First-principles data

Crystal  Functional  Remark  Result  experiment
tetragonal HfO2(001)/Pb2ZrTiO6(110) [perovskite (100)] junction  r2SCAN+rVV10 with HSE06 band edges  -  valence offset (film less substrate) -1.24 eV  -
SnTe(100)/PbTe(100) junction  r2SCAN+rVV10 with HSE06 band edges  -  valence offset (film less substrate) 0.596 eV; conduction offset (film less substrate) 0.465 eV  -
MgF2(100)/La2Hf2O7(110) junction  r2SCAN+rVV10 with HSE06 band edges  -  valence offset (film less substrate) -3.80 eV; conduction offset (film less substrate) -0.0743 eV  -
Fm-3m LiCl(100) on I41/a BaWO4(001)  r2SCAN+rVV10 with HSE06 band edges  -  valence offset (film less substrate) 1.20 eV; conduction offset (film less substrate) 2.87 eV  -
Pr2O2Te(101)/hexagonal MoTe2(0001) junction  r2SCAN+rVV10 with HSE06 band edges  4f levels left out  valence offset (film less substrate) 0.716 eV; conduction offset (film less substrate) 1.75 eV  -
AlGaN2(010) [wurtzite (10-10)]/TeO3(10-11) junction  r2SCAN+rVV10 with HSE06 band edges  -  valence offset (film less substrate) 2.08 eV; conduction offset (film less substrate) 3.33 eV  -
KCl(100)/PbSe(100) junction, lattice match 2  r2SCAN+rVV10 with HSE06 band edges  -  valence offset (film less substrate) -2.89 eV; conduction offset (film less substrate) 3.40 eV  -
BeAl2O4(100)/La2Si2O7(001) junction  r2SCAN+rVV10 with HSE06 band edges  -  valence offset (film less substrate) 0.686 eV; conduction offset (film less substrate) 2.14 eV  -
PbF2(110)/MgB7(010) junction  r2SCAN+rVV10 with HSE06 band edges  -  valence offset (film less substrate) -3.16 eV; conduction offset (film less substrate) 0.116 eV  -
BaTe(100)/PbBr2(100) junction  r2SCAN+rVV10 with HSE06 band edges  -  valence offset (film less substrate) 1.79 eV; conduction offset (film less substrate) 0.324 eV  -
Fm-3m SrO(100) on P-421m AgYTe2(001)  r2SCAN+rVV10 with HSE06 band edges  -  valence offset (film less substrate) -2.15 eV; conduction offset (film less substrate) 1.19 eV  -
RbLaO2(0001)/Bi2O2Se(101) junction  r2SCAN+rVV10 with HSE06 band edges  -  valence offset (film less substrate) 0.812 eV; conduction offset (film less substrate) 4.61 eV  -
SnS2(0001)/ε-GaSe(0001) junction  r2SCAN+rVV10 with HSE06 band edges  -  valence offset (film less substrate) -1.71 eV; conduction offset (film less substrate) -1.21 eV  -
P63mc AlN(0001)A on R3m MoS2(0001)  r2SCAN+rVV10 with HSE06 band edges  -  valence offset (film less substrate) -0.624 eV; conduction offset (film less substrate) 3.61 eV  -
Cc Cu2SnS3(010) on Cc Cu2GeSe3(010), fit 2  r2SCAN+rVV10 with HSE06 band edges  -  valence offset (film less substrate) -0.159 eV; conduction offset (film less substrate) -0.0402 eV  -
V2O5(001)/PbTe(110) junction  r2SCAN+rVV10 with HSE06 band edges  -  valence offset (film less substrate) -2.72 eV; conduction offset (film less substrate) -0.276 eV  -
CdO(100)/trigonal GeO2(01-11) junction, lattice match 2  r2SCAN+rVV10 with HSE06 band edges  -  valence offset (film less substrate) 2.05 eV; conduction offset (film less substrate) -2.50 eV  -
Li2Te(111)/CdTe(111)A junction, lattice match 3  r2SCAN+rVV10 with HSE06 band edges  -  valence offset (film less substrate) -0.618 eV; conduction offset (film less substrate) 1.01 eV  -
BiI3(0001)/SbI3(0001) junction  r2SCAN+rVV10 with HSE06 band edges  -  valence offset (film less substrate) -0.418 eV; conduction offset (film less substrate) -0.605 eV  -
BiOCl(001)/PbTi3O7(001) junction  r2SCAN+rVV10 with HSE06 band edges  -  valence offset (film less substrate) -0.959 eV; conduction offset (film less substrate) -0.882 eV  -
PbF2(110)/Ca2SnO4(010) junction  r2SCAN+rVV10 with HSE06 band edges  -  valence offset (film less substrate) 0.00803 eV; conduction offset (film less substrate) 0.962 eV  -
Fm-3m MgO(100) on C2/m AlNbO4(001)  r2SCAN+rVV10 with HSE06 band edges  -  valence offset (film less substrate) 0.436 eV; conduction offset (film less substrate) 2.01 eV  -
tetragonal GeO2(100)/AlP(100) junction  r2SCAN+rVV10 with HSE06 band edges  -  valence offset (film less substrate) -2.84 eV; conduction offset (film less substrate) -1.36 eV  -
Ca2SnO4(010)/CeO2(111) junction  r2SCAN+rVV10 with HSE06 band edges  -  valence offset (film less substrate) 0.203 eV; conduction offset (film less substrate) 1.20 eV  -
BaO2(001)/GeSb2Te4(0001) junction  r2SCAN+rVV10 with HSE06 band edges  -  valence offset (film less substrate) -1.08 eV; conduction offset (film less substrate) 2.55 eV  -
MgPSe3(0001)/cubic GaN(111)A junction  r2SCAN+rVV10 with HSE06 band edges  -  valence offset (film less substrate) 1.49 eV; conduction offset (film less substrate) 1.49 eV  -
hexagonal CuI(10-10)/Bi2Se3O10(100) junction  r2SCAN+rVV10 with HSE06 band edges  -  valence offset (film less substrate) 3.90 eV; conduction offset (film less substrate) 1.80 eV  -
P-3m1 MgCl2(0001) on Pmn21 Ag3PS4(010)  r2SCAN+rVV10 with HSE06 band edges  -  valence offset (film less substrate) -2.95 eV; conduction offset (film less substrate) 1.75 eV  -
trigonal SiO2(10-10)/InNbO4(010) junction  r2SCAN+rVV10 with HSE06 band edges  -  valence offset (film less substrate) 0.429 eV; conduction offset (film less substrate) 3.42 eV  -
P42/mnm ZnF2(100) on P41212 TeO2(101)  r2SCAN+rVV10 with HSE06 band edges  -  valence offset (film less substrate) -2.60 eV; conduction offset (film less substrate) -0.573 eV  -
GaSb(110)/ZnTe(110) junction  r2SCAN+rVV10 with HSE06 band edges  -  valence offset (film less substrate) 0.791 eV; conduction offset (film less substrate) -0.629 eV  the interface of GaSb with ZnTe: valence band offset 0.34 eV (in size, crystalline ZnTe on GaSb(110), photoemission), conduction band offset 1.25 eV (ZnTe's edge is the higher, (110) face, crystalline ZnTe on GaSb(110), photoemission)
BaTe(100)/Sr2Ge(100) junction  r2SCAN+rVV10 with HSE06 band edges  -  valence offset (film less substrate) -1.76 eV; conduction offset (film less substrate) -0.496 eV  -